DFT results

Calculations on vanadium on the Si site adjacent to P on the Si site in 4H-CSi (4H polytype, charge 0, spin 1, on the quasi-cubic site of Si and the quasi-cubic site of Si, about C1 symmetry, nucleus: C with 3 Si at 1.84 to 1.85 Å and 1 V at 2.05 Å, 2.05 Å from the atom with the most spin) with HSE yield an isotropic ¹³C hyperfine coupling a of -13.8 MHz, an axial ¹³C hyperfine coupling b (A∥ = a + 2b) of 0.60 MHz, a net spin on the atom (in its Voronoi cell) of -0.001 electrons, a net s spin on the atom (in its PAW sphere) of -0.004 electrons and a net p spin on the atom (in its PAW sphere) of -0.019 electrons.